Simulation summary

## interstitial O at the Σ5 (310)[001] symmetric tilt grain boundary in bcc Mo, 0 K tensile test normal to the grain boundary with no lateral cell relaxation, one O atom for every 0.31 nm² of boundary, 52-site bicrystal model measuring 5.2 Å in its narrowest direction with a boundary every 13 Å
DFT-r2SCAN results
remark: not checked against measurements; the boundary with O gave way in part first, so it may depend much on the loading steps
change in ideal tensile strength (ITS) with respect to the undoped grain boundary: -17.2 %

## Σ7 (321)[-111] symmetric tilt boundary in fcc Au doped substitutionally with Bi, 0 K tensile test normal to the grain boundary with no lateral cell relaxation, one Bi atom for every 0.32 nm² of boundary, 44-site bicrystal model measuring 5.1 Å in its narrowest direction with a boundary every 12 Å
RPBE results
remark: not checked against measurements; the boundary with Bi rearranged before its highest stress
change in ideal tensile strength (ITS) with respect to the undoped grain boundary: -23.1 %

## substitutional P at the Σ5(310)[001] symmetric tilt grain boundary in fcc Cu, 0 K tensile test normal to the grain boundary with no lateral cell relaxation, one P atom for every 0.20 nm² of boundary, 40-site bicrystal model measuring 3.6 Å in its narrowest direction with a boundary every 12 Å
RPBE results
remark: not checked against measurements
change in ideal tensile strength (ITS) with respect to the undoped grain boundary: -27.7 %